First-principles data

Within HSE06, MgBa₂I₆ (space group #147) is found to have a computed E_g of 4.01 eV.
Within r2SCAN, CrGeO₄ (space group #109) is found to have a heat of formation of -1.98 eV per atom.